First-principles data

the reaction Hf(N(CH3)2)2(NH)* → Hf(N(CH3)2)(NH)* + N(CH3)2* on Hf/N-terminated HfN(100); optB88-vdW//rev-vdW-DF2 (remark: this method puts whole depositions too far uphill; the program warned about an electronic state); reaction energy for separately adsorbed reactants and products 0.46 eV
OH-terminated amorphous SiO2 (4.1 OH nm⁻²), reaction [C2H3O2]* + RuCp2 → C5H5* + [C2H3O2]Ru(C5H5) (RuCp2 = bis(cyclopentadienyl)ruthenium) at a full inhibitor layer of acetic acid (bound by AcOH + OH* → C2H3O2* + H2O; 3.4 per nm²), 1.45 nm² supercell, gas pressure 10 Pa; transition-state theory on r²SCAN+rVV10 (remark: not checked against measurements; from a constrained structure, not a true saddle; one patch of a glass that a learned potential made; the slab has a lower form; with estimated vibrations); log10 of the attempt frequency for reaction from the adsorbed state in s⁻¹ at 250 °C 11.6; base-10 logarithm of the unimolecular rate constant from the adsorbed state in s⁻¹ at 250 °C -25.7
monoclinic ZrO2 (P21/c), H on O's site, on the 4e site with 3 Zr + 1 O neighbours at a mean 2.21 Å; DD-RSH-CAM (remark: this method missed its lab check on levels); zero-phonon line energy E_ZPL for capture of a hole by the defect with charge 0 5.60 eV; relaxation energy for hole capture in charge state 0 0.96 eV; ⟨ħω⟩ (h⁺ capture, initial q = 0) 71 meV; lower limit on the Huang–Rhys factor for hole capture by a center of charge 0 13.5; classical barrier for nonradiative hole capture in charge state 0 5.63 eV; free-to-bound emission peak (radiative hole capture, initial q = 0) 4.64 eV
a-InGaZnO4 (cooling rate 270 K/ps), O atom (bonded to 2 In and 1 Ga at 1.82 to 2.18 Å) (the higher in coupling of 2 such), no defects, quench #3; r²SCAN with semicore states (remark: such values missed their lab check; a learned potential made the glass); ¹⁷O quadrupolar coupling constant C_Q 5.35 MHz
alpha-Al2O3 (R-3c, No. 167), F interstitial defect (F_i); r2SCAN; d_NN(F–Al) at q = +3 1.79 Å; d_NN(F–Al) at q = +2 1.80 Å
non-crystalline Ga-Zn oxide of metal composition Ga:Zn = 1:2, O atom (bonded to 1 Ga and 3 Zn; 3.83 Å from the defect) at interstitial H (charge +1; as a hydroxyl; nearest metals Ga at 2.4 Å, Zn at 2.4 Å, Zn at 2.4 Å, Zn at 2.7 Å and Zn at 2.9 Å); r2SCAN (remark: not checked against measurements; a learned potential made the glass; includes a lasting rearrangement of the glass; without the cell's charged background, about 0.2 eV higher per unit of positive charge; with the core hole its sign may differ); O 1s BE shift (initial state only) vs. mean O BE of the defect-free film 0.85 eV; change in the atom's initial-state O 1s binding energy on introducing the defect 0.18 eV
bare W(110) slab, reaction HfCl4 → HfCl3* + Cl* at a full inhibitor layer of bis(dimethylamino)dimethylsilane (bound by SiMe2(NMe2)2 → SiC4H12N* + C2H6N*; 1.3 per nm²), simulation cell cross-section 1.48 nm²; optB88-vdW//r²SCAN+rVV10 (remark: not checked against measurements; the inhibitors move aside, over an unknown barrier); reaction energy before product desorption, relative to the separated reactants -0.82 eV
Si(111), with one H on each top Si atom, etch step (*Si)GeBr3 + H2O(g) → *SiH + GeBr3(OH)(g) (H2O breaking the last Ge-Si back bond), 1.15 nm² cell; r²SCAN+rVV10 (remark: not checked against measurements); reactant adsorption energy (negative if bound) -0.27 eV; E(separated products) − E(separated reactants) 0.52 eV; ΔE (separated reactants → adsorbed products) 0.18 eV; energy required to desorb the volatile reaction product 0.33 eV
gaseous RhMeF⁻, triplet, anion of: fluoro(methyl)rhodium; ωB97X-D3(BJ); zero-point energy correction 0.947 eV; lowest harmonic vibrational frequency 98 cm⁻¹; highest normal-mode frequency (harmonic) 3056 cm⁻¹
substitutional Si on Cu sites at the (112)[1-10] symmetric tilt grain boundary of θ-phase CuAl2, one solute per 0.83 nm² of boundary area; PBEsol (remark: not checked against measurements); E_seg at the most stable segregation site, relative to a substitutional site in bulk CuAl2 (negative if bound) 0.20 eV
OH-terminated amorphous HfO2 (6.7 OH nm⁻²), tricarbonyl(trimethylenemethane)ruthenium adsorbed on a full inhibitor layer of acetylacetone (enol) (bound by Hacac + OH* → C5H7O2* + H2O; 3.3 per nm²), less one molecule per cell,, simulation cell cross-section 1.19 nm²; transition-state theory on optB88-vdW//r²SCAN+rVV10 (remark: not checked against measurements; one patch of a glass that a learned potential made; with estimated vibrations); decadic logarithm of the molecular desorption rate constant in s⁻¹ at 150 °C 11.0; decadic logarithm of the molecular desorption rate constant in s⁻¹ at 250 °C 12.3; decadic logarithm of the molecular desorption rate constant in s⁻¹ at 350 °C 13.1
AsGaIn≡As• near Al2O3 on As-terminated In0.5Ga0.5As(001), 1.3 Å into the In0.5Ga0.5As from interface 2, the lower As-terminated (001) face of In0.5Ga0.5As against Al2O3, Fermi level at the VBM of In0.5Ga0.5As, against H2 molecules; r2SCAN (remark: one site in one model; not checked against measurements); E_form(q = -1) with respect to the H-passivated site 0.28 eV